RuF* dissociation to Ru* and F* on Ru(0001) at a preadsorbed Si coverage of 15.7 nm⁻², 1.02 nm² cell by RPBE//rev-vdW-DF2 (remark: the barrier may be too high, as the path starts above the reactants' lowest state; the saddle has no imaginary mode on a rigid slab; the layer is metastable; an earlier saddle may be higher) => activation energy from the adsorbed reactant 0.64 eV, ETS − E(separately adsorbed products) 0.56 eV, transition-state energy relative to that on the clean surface, both referenced to the gas phase -1.58 eV
unimolecular decomposition of CH2(SiH3)2(g) to SiH3CHSiH3(g) and H(g), parent molecule: 1,3-disilapropane by r2SCAN-D4//ωB97X-D3(BJ) (remark: not checked against measurements) => 0 K bond dissociation energy 3.99 eV
atomic O overlayer on the Hf-N co-terminated (100) face of HfN, 1.03 nm² cell by rev-vdW-DF2 (remark: not checked against measurements; the surface itself rearranges; the program warned about an electronic state) => E_f per adsorbate at 3.9 nm⁻² (average, referenced to O2(g)) -3.75 eV
glassy phosphosilicate network of composition Si32P4O74 with 0.125 P atoms per Si, reaction Si-O + H2 → Si-H + H-O of one molecule with one Si-O bond, at one 1.63 Å bond picked for a low product, with the attacked Si bonded to 4 O, and the leaving O to 2 Si at an angle of 156° to the bond by r2SCAN+rVV10 (remark: this method missed its lab check on reaction energies; the glass is a bond-switching model) => reaction Gibbs energy at 25 °C and 1 bar partial pressure of each gas 1.05 eV, reaction Gibbs energy at 400 °C and 1 bar partial pressure of each gas 1.52 eV, reaction Gibbs energy at 900 °C and 1 bar partial pressure of each gas 2.15 eV
bixbyite indium oxide, Ni_{In} center, on the In site with 6 O neighbours at a mean 2.18 Å, net spin 0 μB at charge +1 and 1 μB at charge 0 by DFT-HSE06 (remark: a lower electronic state was found; from an extrapolated curve; such barriers missed their lab check, and real ones can be far lower) => classical activation energy for electron capture at charge +1, from the CC diagram 0.07 eV
wurtzite zinc oxide (space group #186), (V_{O} + N_{O}) complex, charge +1, atom: Zn with 1 N at 1.86 Å and 2 O at 1.93 Å, 1.9 Å from the defect by PBEsol ΔSCF on r2SCAN geometries (remark: such values missed their lab check, which had only other elements) => Zn 2p core-level binding energy shift from the defect-free crystal 0.59 eV
SiOCH, modeled as methylated amorphous SiO2 with 2.8 Si-CH3 and 1.4 OH per nm², tricarbonyl(trimethylenemethane)ruthenium adsorbed on a full inhibitor layer of butanoic acid (bound by nPrCOOH + OH* → C4H7O2* + H2O; 0.7 per nm²), 1.45 nm² cell, gas at 10 Pa by transition-state theory on HSE06-D3(BJ)//r2SCAN+rVV10 (remark: not checked against measurements; one patch of a glass that a learned potential made; the slab may have a lower form; with estimated vibrations) => log10 of the equilibrium site occupancy (fraction of sites) by the intact molecule at 250 °C, neglecting reactions -8.4
α-Al2O3 (space group R-3c), interstitial Ir, net spin 0 μB at charge +3 and 1 μB at charge +2, in a metastable form at charge +3 by HSE06 + one-dimensional multiphonon theory (remark: the same atoms are lower as another defect; from an extrapolated curve; other routes probably dominate; such values missed their lab check badly, and real capture can be far faster) => electron capture cross-section σn at 300 K via direct multiphonon emission, defect charge q = +3 before capture 1.7e-17 cm², electron capture cross-section σn at 150 K via direct multiphonon emission, defect charge q = +3 before capture 1.8e-17 cm², electron capture cross-section σn at 450 K via direct multiphonon emission, defect charge q = +3 before capture 3.4e-17 cm², electron capture coefficient Cn at 300 K by direct multiphonon capture, initial charge state +3 3.1e-10 cm³/s, Eσ for electron capture near 300 K, initial charge state q = +3 0.03 eV